Calculated properties

When Lu$_4$AlGa$_3$O$_{12}$ (space group R3, #146) is calculated with PBE, the density is 8.013 g/cm³, the mean distance to the nearest neighbour is 2.037 Å, the lattice constant a is 5.325 Å, the lattice constant c is 28.55 Å, the mean distance from Al to its 6 nearest neighbours is 1.987 Å and the mean distance from Ga to its 6 nearest neighbours is 2.072 Å.
We ran PBE on Na$_2$TaNbO$_6$ (space group C2, #5) and found that its density is 4.937 g/cm³, its mean distance to the nearest neighbour is 2.052 Å, its lattice constant a is 5.207 Å, its lattice constant b is 9.726 Å, its lattice constant c is 5.638 Å and its β of the conventional cell is 101.6 °.
When Sr$_2$HfPbO$_6$ (space group P4/mmm, #123) is calculated with PBEsol, the density is 7.592 g/cm³, the mean distance to the nearest neighbour is 2.227 Å, the lattice constant a is 5.872 Å, the lattice constant c is 4.167 Å and the mean distance from Sr to its 12 nearest neighbours is 2.940 Å.
We ran PBEsol on ZrTaWMoAl12 (space group Pmm2) and found that its density is 5.832 g/cm³, its mean distance to the nearest neighbour is 2.698 Å, its lattice constant a is 3.825 Å, its lattice constant b is 8.477 Å, its lattice constant c is 7.689 Å and its mean distance from Ta to its 12 nearest neighbours is 2.811 Å.
We ran PBEsol on In$_2$Ga$_4$ScAlO$_{12}$ (space group P1, #1) and found that its density is 5.551 g/cm³, its mean distance to the nearest neighbour is 1.888 Å, its lattice constant a is 6.314 Å, its lattice constant b is 6.527 Å, its lattice constant c is 6.717 Å and its mean distance from Al to its 6 nearest neighbours is 1.964 Å.
When NaAgGa2Br8 (space group Amm2) is calculated with PBE+D3(BJ), the density is 3.779 g/cm³, the mean distance to the nearest neighbour is 2.443 Å, the lattice constant a is 10.63 Å, the lattice constant b is 10.56 Å, the lattice constant c is 7.115 Å and the mean distance from Na to its 4 nearest neighbours is 2.886 Å.
When Al$_4$As$_2$PSb (space group Cm, #8) is calculated with PBE, the density is 3.497 g/cm³, the mean distance to the nearest neighbour is 2.458 Å, the lattice constant a is 13.60 Å, the lattice constant b is 4.101 Å, the lattice constant c is 7.101 Å and the β of the conventional cell is 100.0 °.
We ran PBEsol on W3Ta3B2P2 (space group Amm2) and found that its density is 14.85 g/cm³, its mean distance to the nearest neighbour is 2.322 Å, its lattice constant a is 3.244 Å, its lattice constant b is 9.445 Å, its lattice constant c is 8.601 Å and its mean distance from Ta to its 4 nearest neighbours is 2.423 Å.